DFT results

r2SCAN gives CrRh4 [I4/m] (-3% biaxial strain in the (001) plane) a relative change in the (001) interplanar spacing of 2.885 %.
SevenNet-0+D3(BJ) (machine-learned potential) predicts that Al3PAs2 [No. 119] has an enthalpy of formation of -0.48 eV per atom.
HISS gives Pd3S [No. 63] (+3% uniaxial strain along [100]) a calculated band gap Eg of 0.00 eV.
HSE06+D3(BJ) gives C16H6F4N2O2 [P21/c] (at 6 GPa) (remark: doubtful: the cell isn't fully relaxed) a calculated lowest direct bandgap of 1.676 eV and a reciprocal of the direction-averaged inverse hole effective mass of 2.729 m_0.
OFR2 predicts that SrNi3O4 [No. 223] (on the lattice of CaNi3O4) has a magnetization M of 0.00 μB per atom.
r2SCAN+D3(BJ) predicts that C10H6B2F4N4 [C2/m] has an electron effective mass m* of 3.49 m_0.
PBEsol predicts that CdGa2SiO6 [No. 187] (remark: doubtful: it includes the strain energy of another functional's geometry) has an enthalpy of formation of -1.53 eV per atom.
r2SCAN gives Fe2Co3PtNi2 [No. 25] a volume per atom of 11.7 Å^3/atom.
PBEsol predicts that BaLaPSe [R3m] has a stiffness matrix element C13 of 39.27 GPa, a stiffness matrix element C33 of 88.63 GPa, a stiffness matrix element C44 of 40.69 GPa, a polycrystalline Poisson's ratio ν (Hill average) of 0.259, a longitudinal sound velocity vl (polycrystalline) of 4.329 km/s and a transverse acoustic velocity vT in polycrystalline form of 2.470 km/s.
PET-OMAD-S (machine-learned potential) predicts that Nb6V [No. 148] has a stiffness matrix element C44 of 30.93 GPa, a polycrystalline Poisson's ratio ν (Hill average) of 0.433, a longitudinal sound velocity vl (polycrystalline) of 4.548 km/s, a transverse acoustic velocity vT in polycrystalline form of 1.565 km/s and a θD from elastic constants of 206.3 K.
r2SCAN+SOC predicts that PtPd2Au [No. 123] (+2% biaxial strain in the (001) plane) has a mean density of states in a window of roughly ±0.2 eV centred on EF of 1.226 states/eV per atom, an average vF of 2.737 10⁵ m/s and an average in-plane stress (σxx + σyy)/2 (tensile > 0) of 2.502 GPa.
v2-sregTM gives Au4Ge [No. 121] a mean density of states in a window of roughly ±0.2 eV centred on EF of 0.117 states/eV per atom.
PBEsol predicts that Rh4CuAl3 [No. 47] (at 1.5 GPa) has a length of lattice vector a of 2.958 Å, a lattice constant b of 4.170 Å, a c-axis lattice parameter of 8.349 Å, a ρ of 8.967 g/cc and a mean NN distance of 2.532 Å.
PBEsol gives Cs4CrSnBr12 [No. 166] a mean density of states in a window of roughly ±0.4 eV centred on EF of 0.726 states/eV per atom, a spin polarization P close to the Fermi level of 32.10 % and a largest atomic spin magnetic moment of 2.135 μ_B.
PBE+U predicts that EuIr4Rh4Co4 [I4/mmm] has a length of lattice vector a of 8.798 Å and a c-axis lattice parameter of 5.148 Å.
r2SCAN predicts that ordered Pt2Al2.5In0.5 [No. 8] has a minimum first-shell coordination distance d_min of In of 2.621 Å and a distance from In to its farthest first-shell neighbor of 3.155 Å.